With DFT (PBEsol), we obtain for O at the Σ11 (113)[1-10] symmetric tilt grain boundary in fcc Cu (one solute atom per 0.85 nm²) (remark: the same calculation in r2SCAN missed its lab check) an energy change on moving the solute from an interstitial site in bulk Cu to the most stable segregation site of -0.74 eV.